Within r²SCAN, Ta2GeC (P6_3/mmc) is found to have a net magnetic moment of 0.00 μB per atom. Within r²SCAN, TaTiSc4C5 (Cm) (remark: the magnetic order is undecided) is found to have a net magnetic moment of 0.09 μB per atom. Within r2SCAN+rVV10, Ag2SrGeS4 (I222) is found to have a net magnetic moment of 0.00 μB per atom. Within r2SCAN+rVV10, AlSrLi3O4 (P-1) is found to have a net magnetic moment of 0.00 μB per atom. CsSc3In2Se6 (P-1) was studied in r²SCAN, where its net magnetic moment equals 0.00 μB per atom. RbBa2PO3NF (P21/c) was studied in r²SCAN, where its net magnetic moment equals 0.00 μB per atom. Ba2Mg5Ag5 (Pmmm) was studied in r²SCAN, where its net magnetic moment equals 0.00 μB per atom. Within r²SCAN, Si5O4N4 (Pca21) is found to have a net magnetic moment of 0.00 μB per atom. Within r²SCAN, Y3NaSiS7 (P6_3) is found to have a net magnetic moment of 0.00 μB per atom. Th5BaP6 (P-3m1) was studied in r²SCAN, where its net magnetic moment equals 0.00 μB per atom. Within r²SCAN, NaKO (P4/nmm) is found to have a net magnetic moment of 0.00 μB per atom. GeSi17C18 (Pm) was studied in HSE06+D3, where its net magnetic moment equals 0.00 μB per atom. Within r²SCAN, BaSc3InN2 (P4/nmm) is found to have a net magnetic moment of 0.00 μB per atom. Ni3SbAs (P-6m2) was studied in r²SCAN, where its net magnetic moment equals 0.00 μB per atom. Ni16Ge15Sb (Pm) was studied in r²SCAN, where its net magnetic moment equals 0.00 μB per atom. MoVC (Pnma) was studied in r²SCAN, where its net magnetic moment equals 0.00 μB per atom. Na2GeSe3 (Cmc2_1) was studied in r2SCAN+rVV10, where its net magnetic moment equals 0.00 μB per atom. Within r²SCAN, LiNiCuIn (Pmmm) is found to have a net magnetic moment of 0.00 μB per atom. CdCa2As2 (Cmc2_1) was studied in r²SCAN, where its net magnetic moment equals 0.00 μB per atom. Nb4C5 (Pm) was studied in r²SCAN, where its net magnetic moment equals 0.00 μB per atom. Within rev-vdW-DF2, CsIrAs2Se6 (C2/m) is found to have a net magnetic moment of 0.00 μB per atom. ScMgNa7Ge4Se12 (P2) was studied in r²SCAN, where its net magnetic moment equals 0.00 μB per atom. Within r²SCAN, Ga2Au3Ni6 (P-1) (remark: the magnetic order is undecided) is found to have a net magnetic moment of 0.18 μB per atom. Within r²SCAN, BiSrBaCs3O6 (C2) is found to have a net magnetic moment of 0.00 μB per atom. Within r²SCAN, Ga2CaSi2 (P-3m1) is found to have a net magnetic moment of 0.00 μB per atom. Within r²SCAN, Cu2BaTe2 (I4/mmm) is found to have a net magnetic moment of 0.00 μB per atom. Within r2SCAN+rVV10, IrPr3Te4 (Cc) (remark: 4f moments left out) is found to have a net magnetic moment of 0.00 μB per atom. Ni2Sb (P-3m1) was studied in r²SCAN, where its net magnetic moment equals 0.00 μB per atom. ordered Na0.875Li0.125 (Fm-3m) was studied in r²SCAN, where its net magnetic moment equals 0.00 μB per atom. Within HSE06+D3, SnIn5Sb3Te (P1) is found to have a net magnetic moment of 0.00 μB per atom. Zr3N4 (zirconium(IV) nitride) (R-3m) was studied in PBEsol, where its net magnetic moment equals 0.00 μB per atom. As measured, Co2B (I4/mcm) has a saturation moment per atom of 0.507 μB (printed per 3d atom). Co2B (dicobalt boride) (Fddd) was studied in r²SCAN, where its net magnetic moment equals 0.92 μB per atom.